Computed values

When monoclinic TaScO₄ in P2₁/c is calculated with DFT (PBE), the formation energy from the elements is -3.19 eV atom⁻¹.